[PET-OMAD-S (machine-learned potential)] ordered Sc2PSe0.5S0.5 (No. 15): modulus of rigidity (Hill average) = 62.59 GPa, aggregate Young's modulus Y (VRH) = 154.1 GPa, highest zone-center phonon frequency of the computed cell = 365.8 cm⁻¹, formation energy referenced to the Pmmn phases of Sc2PSe and Sc2PS = 2.852 meV per atom, Poisson's ratio ν_H in the Hill approximation = 0.231, longitudinal sound velocity v_l (polycrystalline) = 6.668 km s⁻¹
[PET-MAD-S 1.6 (machine-learned potential)] ordered Pb2BiI0.75Br0.25 (No. 166): modulus of rigidity (Hill average) = 12.53 GPa, aggregate Young's modulus Y (VRH) = 33.09 GPa, single-crystal elastic constant C11 = 50.24 GPa, single-crystal elastic constant C12 = 18.16 GPa, single-crystal elastic constant C13 = 25.05 GPa, single-crystal elastic constant C33 = 39.60 GPa
[MACE-MPA-0 (machine-learned potential)] CuSc6Se2 (No. 189): modulus of rigidity (Hill average) = 37.91 GPa, aggregate Young's modulus Y (VRH) = 97.23 GPa, single-crystal elastic constant C11 = 119.3 GPa, single-crystal elastic constant C12 = 58.07 GPa, single-crystal elastic constant C13 = 53.38 GPa, single-crystal elastic constant C33 = 103.9 GPa
[PET-OMat-S (machine-learned potential)] ordered Sc2Ni3Si0.5Ge0.5 (No. 164): modulus of rigidity (Hill average) = 70.99 GPa, aggregate Young's modulus Y (VRH) = 181.2 GPa, highest zone-center phonon frequency of the computed cell = 367.6 cm⁻¹, formation energy referenced to the P63/mmc phases of Sc2Ni3Si and Sc2Ni3Ge = -0.918 meV per atom, Poisson's ratio ν_H in the Hill approximation = 0.276, longitudinal sound velocity v_l (polycrystalline) = 6.071 km s⁻¹
[EAM (force field)] CoCu2Pd6 (Immm): modulus of rigidity (Hill average) = 51.44 GPa, aggregate Young's modulus Y (VRH) = 140.9 GPa, highest zone-center phonon frequency of the computed cell = 212.5 cm⁻¹, formation energy referenced to the I4/mmm phases of CoPd8 and CoCu8 = -8.824 meV per atom, Poisson's ratio ν_H in the Hill approximation = 0.370, longitudinal sound velocity v_l (polycrystalline) = 4.758 km s⁻¹
[SevenNet-0 (machine-learned potential)] In2PtCa8 (No. 12): modulus of rigidity (Hill average) = 8.79 GPa, aggregate Young's modulus Y (VRH) = 23.52 GPa, Poisson's ratio ν_H in the Hill approximation = 0.338, longitudinal sound velocity v_l (polycrystalline) = 3.192 km s⁻¹, speed of sound (shear waves, polycrystal) = 1.579 km s⁻¹, Θ_D (elastic) = 166.4 K
[MACE-MPA-0 (machine-learned potential)] LaSbO4 (No. 88): modulus of rigidity (Hill average) = 25.93 GPa, aggregate Young's modulus Y (VRH) = 72.40 GPa, single-crystal elastic constant C11 = 185.5 GPa, single-crystal elastic constant C12 = 113.2 GPa, single-crystal elastic constant C13 = 75.94 GPa, single-crystal elastic constant C33 = 157.7 GPa
[PET-MAD-S 1.6+D3(BJ) (machine-learned potential)] ordered ZnSiP0.5As1.5 (No. 5): modulus of rigidity (Hill average) = 47.47 GPa, aggregate Young's modulus Y (VRH) = 117.8 GPa, Poisson's ratio ν_H in the Hill approximation = 0.241, longitudinal sound velocity v_l (polycrystalline) = 5.569 km s⁻¹, speed of sound (shear waves, polycrystal) = 3.252 km s⁻¹, Θ_D (elastic) = 392.5 K
[MACE-MPA-0 (machine-learned potential)] ordered ScPt5Sb0.5As0.5 (No. 139): modulus of rigidity (Hill average) = 59.20 GPa, aggregate Young's modulus Y (VRH) = 159.5 GPa, highest zone-center phonon frequency of the computed cell = 242.6 cm⁻¹, formation energy referenced to the P4/mmm phases of ScPt5Sb and ScPt5As = 17.96 meV per atom, Poisson's ratio ν_H in the Hill approximation = 0.347, longitudinal sound velocity v_l (polycrystalline) = 4.046 km s⁻¹
[PET-OMat-S (machine-learned potential)] Co8Fe (No. 139): modulus of rigidity (Hill average) = 86.87 GPa, aggregate Young's modulus Y (VRH) = 223.5 GPa, single-crystal elastic constant C11 = 316.8 GPa, single-crystal elastic constant C12 = 65.66 GPa, single-crystal elastic constant C13 = 141.9 GPa, single-crystal elastic constant C33 = 236.2 GPa
[MACE-MPA-0 (machine-learned potential)] Ta3CaBa4O12 (No. 229): modulus of rigidity (Hill average) = 75.60 GPa, aggregate Young's modulus Y (VRH) = 190.0 GPa, single-crystal elastic constant C11 = 246.2 GPa, single-crystal elastic constant C12 = 71.80 GPa, single-crystal elastic constant C44 = 68.73 GPa, Poisson's ratio ν_H in the Hill approximation = 0.256
[EAM (force field)] Pd4Pt2Cu2Fe (No. 44): modulus of rigidity (Hill average) = 59.57 GPa, aggregate Young's modulus Y (VRH) = 162.2 GPa, highest zone-center phonon frequency of the computed cell = 222.3 cm⁻¹, formation energy referenced to the I4/mmm phases of FePt4Pd4 and FeCu4Pd4 = -20.60 meV per atom, Poisson's ratio ν_H in the Hill approximation = 0.361, longitudinal sound velocity v_l (polycrystalline) = 4.495 km s⁻¹
[r²SCAN] Ga2Zr2Hf (No. 127): modulus of rigidity (Hill average) = 78.11 GPa, aggregate Young's modulus Y (VRH) = 193.2 GPa, single-crystal elastic constant C11 = 225.3 GPa, single-crystal elastic constant C12 = 68.19 GPa, single-crystal elastic constant C13 = 87.83 GPa, single-crystal elastic constant C33 = 168.7 GPa
[PET-OMat-S (machine-learned potential)] Ti2ZrCo2Ge4 (No. 12): modulus of rigidity (Hill average) = 60.45 GPa, aggregate Young's modulus Y (VRH) = 158.1 GPa, highest zone-center phonon frequency of the computed cell = 316.0 cm⁻¹, formation energy referenced to the C2/m phases of Co2Ti3Ge4 and Co2Zr3Ge4 = -20.51 meV per atom, Poisson's ratio ν_H in the Hill approximation = 0.308, longitudinal sound velocity v_l (polycrystalline) = 5.516 km s⁻¹
[PBEsol] VTiSc2O6 (No. 146) (remark: not the ground state): modulus of rigidity (Hill average) = 82.04 GPa, aggregate Young's modulus Y (VRH) = 216.4 GPa, single-crystal elastic constant C11 = 324.5 GPa, single-crystal elastic constant C12 = 175.2 GPa
[PBEsol] LaAgInGa (F-43m): modulus of rigidity (Hill average) = 14.21 GPa, aggregate Young's modulus Y (VRH) = 39.91 GPa, single-crystal elastic constant C11 = 96.79 GPa, single-crystal elastic constant C12 = 55.52 GPa, single-crystal elastic constant C44 = 11.03 GPa, Poisson's ratio ν_H in the Hill approximation = 0.404